Simulation summary

triclinic RbLiH2Br2Cl2 in P1, no. 1 | vdW-DF-C09 | CBM effective mass 0.40 m_0
rhombohedral Hf2PtS6 in R-3, no. 148 | rev-vdW-DF2 | CBM effective mass 0.86 m_0
orthorhombic Cs2K4I5Br in Amm2, no. 38, +1.8% shear deformation between [001] and [010] | HISS+SOC | CBM effective mass 0.37 m_0
Zn4GaAlO7 in P63/mmc, on the lattice of Zn4InAlO7 | r²SCAN | CBM effective mass 0.26 m_0
tetragonal InAl4AsSb4 in I-4, no. 82, pressure: 1 GPa | HSEsol | CBM effective mass 0.34 m_0
B2PAs in R3m | GFN1-xTB (tight binding) | CBM effective mass 0.40 m_0
tetragonal Zn2TeSO8 in P-4m2, no. 115 | HSE | CBM effective mass 0.55 m_0
rhombohedral Sn3PtS7Te in R3m, no. 160 | SCAN | CBM effective mass 0.58 m_0
Zn4SeTe2S in Cm, -0.8% uniaxial strain along [001] | optB88-vdW | CBM effective mass 0.11 m_0
trigonal AlAsSiS in P3m1, no. 156, (0001) plane strained biaxially by -1% | LAK | CBM effective mass 0.55 m_0
hexagonal Bi2Si3O9 in P63/m, no. 176, ε = +2.4% along [1-100], all other strain components zero | GGA-PBEsol | CBM effective mass 0.84 m_0
monoclinic CsTaAs2O8 in C2/m, no. 12 | GGA-PBEsol (remark: doubtful) | CBM effective mass 0.97 m_0
monoclinic Bi4SSeTe4 in Cm, no. 8 | r2SCAN+D3(BJ) | CBM effective mass 0.18 m_0
C14H8Se2 in P21/c | HSE12 | CBM effective mass 1.94 m_0
monoclinic C3IN in P21/m, no. 11, pressure: 3 GPa | LDA | CBM effective mass 0.71 m_0
Ca3YNP2 in Immm, +1.5% uniaxial strain along [001], other dimensions held | GGA-PBEsol | CBM effective mass 0.24 m_0
tetragonal CdTiO3 (cadmium titanium oxide) in I4/mcm, no. 140 | GGA-PBEsol | CBM effective mass 0.32 m_0
CuSiAsS in R3m | TASK | CBM effective mass 0.27 m_0
α-silver gallium oxide in R-3m, no. 166, +2.25% biaxial strain in (0001), no Poisson relaxation | GLLB-SC | CBM effective mass 0.33 m_0
TaNbO5 in Pm, +0.8% biaxial strain in the (001) plane | LDA (remark: doubtful) | CBM effective mass 0.41 m_0
orthorhombic CsPbBr3 in Pnma, -1.5% biaxial strain in the (010) plane | r²SCAN | CBM effective mass 0.71 m_0
orthorhombic BaSnZr2O6 in Amm2, no. 38 | SCAN | CBM effective mass 0.72 m_0
tetragonal Ca4SbAsBr2 in I-4m2, no. 119 | LDA | CBM effective mass 0.35 m_0
C8H9ClN2O3 in P-1 | r2SCAN+D3(BJ) (remark: doubtful) | CBM effective mass 5.10 m_0
2H-WS2 in P63/mmc, +2.4% shear strain between [11-20] and [1-100] | rVV10 (remark: doubtful) | CBM effective mass 0.57 m_0
monoclinic C5H5NO3S in P21/c, no. 14, pressure: 3 GPa | PBEsol+D3 | CBM effective mass 1.88 m_0
triclinic Si3Ge5O16 in P1, no. 1, pressure: 6 GPa | vdW-DF2 | CBM effective mass 0.45 m_0
monoclinic InGaTa2O8 in Cm, no. 8 | r²SCAN (remark: doubtful) | CBM effective mass 2.58 m_0
trigonal Cd5HgS4Se2 in P3m1, no. 156 | r²SCAN | CBM effective mass 0.11 m_0
monoclinic Cd6S2Se3Te in Pm, no. 6, uniaxially strained by +1.6% along [001] | PBEsol+D3 | CBM effective mass 0.06 m_0
InP (indium(III) phosphide) | GLLB-SC | CBM effective mass 0.08 m_0 [lab value: electron mass 0.077 m_e (at Γ)]
orthorhombic TlPbI3 (thallium lead iodide) in Cmcm, no. 63, +3.6% biaxial strain in (001), no Poisson relaxation | r²SCAN | CBM effective mass 0.41 m_0